Simulation summary

NbHfS4 (P-3m1, No. 164), neutral interstitial lithium (Li_i), calculated in a cell of 24 atoms by rev-vdW-DF2 => D(E) averaged from about 0.4 eV below to about 0.4 eV above EF 0.379 states/eV per atom
Cu2S (I4_1/amd, No. 141), substitutional arsenic impurity at the sulfur site (As_S), sublattice concentration 1/8 by DFT-LDA (remark: doubtful) => D(E) averaged from about 0.4 eV below to about 0.4 eV above EF 0.177 states/eV per atom
GeSe2 (P-3m1, No. 164), neutral selenium monovacancy (V_Se), calculated in a cell of 27 atoms by GGA-PBE => D(E) averaged from about 0.4 eV below to about 0.4 eV above EF 0.276 states/eV per atom
SiC (Pmm2), under +2.4% of biaxial strain in the (010) plane by GGA-PBE => D(E) averaged from about 0.4 eV below to about 0.4 eV above EF 0.143 states/eV per atom
FeB (Cmcm, No. 63), substitutional chromium impurity at the iron site (Cr_Fe), with 25% chromium by GGA-PBEsol => D(E) averaged from about 0.4 eV below to about 0.4 eV above EF 0.734 states/eV per atom, spin polarization ratio near the Fermi energy -13.84 %, net spin magnetic moment per cell 4.579 μ_B, maximum atom-resolved spin moment 1.458 μ_B
Al3Cu4Ag3 (P3m1, No. 156) by GGA-PBEsol => D(E) averaged from about 0.4 eV below to about 0.4 eV above EF 0.247 states/eV per atom
MoNbS2Se2 (P-6m2, No. 187), neutral antisite sulfur on the selenium sublattice (S_Se), calculated in a cell of 24 atoms by PBE+D3(BJ) (remark: doubtful) => D(E) averaged from about 0.4 eV below to about 0.4 eV above EF 0.412 states/eV per atom
MoZrS4 (Pmma, No. 51), substitutional bromine impurity at the sulfur site (Br_S) (next to 2 Mo and 1 Zr), with 12.5% bromine by PBE+D3(BJ) => D(E) averaged from about 0.4 eV below to about 0.4 eV above EF 0.478 states/eV per atom